Calculated properties

P-3m1 Ta2C(01-11) on Imma BaAg2(011) by r2SCAN+rVV10 → ideal work of separation (W_sep) 1.84 J/m², minimum atom–atom distance between film and substrate 2.70 angstrom, contact potential 2.20 eV
Ta₃Al₂C (110)/Rb₂S₅ (001) interface by r2SCAN+rVV10 (remark: this method failed a lab check: work of separation) → ideal work of separation (W_sep) 3.06 J/m²
Sr₃SnO (110)/As₂Se₃ (010) interface by r2SCAN+rVV10 (remark: this method failed a lab check: work of separation) → ideal work of separation (W_sep) 1.37 J/m²
Fm-3m HfN(100) on Fm-3m Cu(111), fit 4 by r2SCAN+rVV10 → ideal work of separation (W_sep) 2.46 J/m², minimum atom–atom distance between film and substrate 2.50 angstrom, contact potential -2.73 eV
Im-3m W(110) on R-3m HgIn(11-20) by r2SCAN+rVV10 → ideal work of separation (W_sep) 2.67 J/m², minimum atom–atom distance between film and substrate 2.83 angstrom, contact potential 0.913 eV
BaAg₅ (0001)/Ni₃Sn₄ (001) interface, fit 2 by r2SCAN+rVV10 → ideal work of separation (W_sep) 1.77 J/m², minimum atom–atom distance between film and substrate 2.58 angstrom, contact potential -0.384 eV
F-43m ScPtSb(110) on Fd-3m Si(110) by r2SCAN+rVV10 → ideal work of separation (W_sep) 2.13 J/m², minimum atom–atom distance between film and substrate 2.38 angstrom, interface dipole Δ -0.880 eV
NbP (103)/ZrSe₃ (001) interface by r2SCAN+rVV10 (remark: this method failed a lab check: work of separation) → ideal work of separation (W_sep) 0.526 J/m²
Zr (0001)/tetragonal GeO₂ (110) interface by r2SCAN+rVV10 (remark: this method failed a lab check: work of separation) → ideal work of separation (W_sep) 3.22 J/m²
BaSiF₆ (112̄0)/Ca₂GeO₄ (101) interface by r2SCAN+rVV10 → ideal work of separation (W_sep) 0.621 J/m², minimum atom–atom distance between film and substrate 2.28 angstrom, interface dipole Δ 1.62 eV
I4/mmm Th2N2Te(101) on P63/mmc MoTe2(0001) by r2SCAN+rVV10 → ideal work of separation (W_sep) 0.448 J/m², minimum atom–atom distance between film and substrate 3.35 angstrom, interface dipole Δ -0.959 eV
Pnnm OsP2(101) on Cmcm Sr3Sn2O7(100), fit 2 by r2SCAN+rVV10 → ideal work of separation (W_sep) 0.827 J/m², minimum atom–atom distance between film and substrate 1.78 angstrom, interface dipole Δ 3.99 eV
P-3m1 Ta2C(0001) on C2/c GdNbO4(010) by r2SCAN+rVV10 (remark: this method failed a lab check: work of separation) → ideal work of separation (W_sep) 2.06 J/m²
Fm-3m Ag(111) on Pbcn MgNb2O6(100) by r2SCAN+rVV10 (remark: this method failed a lab check: work of separation) → ideal work of separation (W_sep) 0.822 J/m²
Im-3m W(110) on P4/mmm K2PdCl4(100) by r2SCAN+rVV10 (remark: this method failed a lab check: work of separation) → ideal work of separation (W_sep) 0.860 J/m²
AuSn₄ (010)/Bi₂OS₂ (001) interface by r2SCAN+rVV10 (remark: this method failed a lab check: work of separation) → ideal work of separation (W_sep) 0.418 J/m²
P42/nmc ZrO2(100) on P-3m1 SrMg2As2(10-11) by r2SCAN+rVV10 → ideal work of separation (W_sep) 0.976 J/m², minimum atom–atom distance between film and substrate 1.94 angstrom, interface dipole Δ -0.130 eV
NiSi₂ (111)/hexagonal Co (0001) interface by r2SCAN+rVV10 → ideal work of separation (W_sep) 3.34 J/m², minimum atom–atom distance between film and substrate 2.14 angstrom, contact potential -0.482 eV
Cmc21 Cs2S3(110) on I-42d CuGaSe2(101) by r2SCAN+rVV10 → ideal work of separation (W_sep) 0.390 J/m², minimum atom–atom distance between film and substrate 2.22 angstrom, interface dipole Δ -1.33 eV
MnTe (112̄0)/ZrGeO₄ (001) interface by r2SCAN+rVV10 → ideal work of separation (W_sep) 0.673 J/m², minimum atom–atom distance between film and substrate 2.21 angstrom, interface dipole Δ 1.01 eV
LaSb (100)/WSe₂ (0001) interface by r2SCAN+rVV10 (remark: this method failed a lab check: work of separation) → ideal work of separation (W_sep) 0.411 J/m²
ZrH₂ (101)/Si₃Ge (210) [diamond structure (310)] interface by r2SCAN+rVV10 (remark: this method failed a lab check: work of separation) → ideal work of separation (W_sep) 1.85 J/m²
Nb (110)/BaSiN₂ (010) interface by r2SCAN+rVV10 (remark: this method failed a lab check: work of separation) → ideal work of separation (W_sep) 0.653 J/m²
GaSe (0001) (P6₃/mmc)/TeO₂ (110) interface by r2SCAN+rVV10 → ideal work of separation (W_sep) 0.183 J/m², minimum atom–atom distance between film and substrate 3.44 angstrom, interface dipole Δ 0.0608 eV
GaSe (0001) (P6₃/mmc)/GeSb₂Te₄ (0001) interface by r2SCAN+rVV10 → ideal work of separation (W_sep) 0.226 J/m², minimum atom–atom distance between film and substrate 3.76 angstrom, interface dipole Δ -0.0201 eV
LaBi (100)/Cu (110) interface, fit 4 by r2SCAN+rVV10 → ideal work of separation (W_sep) 1.64 J/m², minimum atom–atom distance between film and substrate 2.59 angstrom, contact potential -0.790 eV
ThRh₃ (100)/bcc W (110) interface by r2SCAN+rVV10 → ideal work of separation (W_sep) 5.59 J/m², minimum atom–atom distance between film and substrate 2.48 angstrom, contact potential -0.229 eV
Pm-3m LiTl(110) on I4/mcm Hf2Si(211) by r2SCAN+rVV10 → ideal work of separation (W_sep) 1.97 J/m², minimum atom–atom distance between film and substrate 2.61 angstrom, contact potential -0.475 eV
Cs₂HgO₂ (001)/WSe₂ (0001) interface by r2SCAN+rVV10 → ideal work of separation (W_sep) 0.228 J/m², minimum atom–atom distance between film and substrate 3.69 angstrom, interface dipole Δ -1.25 eV
HfW₂ (100)/ZrW₂ (100) interface, fit 2 by r2SCAN+rVV10 → ideal work of separation (W_sep) 7.52 J/m², minimum atom–atom distance between film and substrate 2.68 angstrom, contact potential -0.320 eV
Hf₃Te₂ (001)/Pd₂B (010) interface by r2SCAN+rVV10 → ideal work of separation (W_sep) 0.949 J/m², minimum atom–atom distance between film and substrate 2.63 angstrom, contact potential -0.567 eV
I4/mcm Co2B(101) on I4/mcm Fe2B(101) by r2SCAN+rVV10 → ideal work of separation (W_sep) 6.19 J/m², minimum atom–atom distance between film and substrate 2.08 angstrom, contact potential 0.240 eV